Calculated properties

Calculations on palladium zirconium oxide (Pd₂ZrO₆) (space group P3̄1m, no. 162) with r²SCAN yield a r2SCAN Eg w/o SOC of 1.53 eV.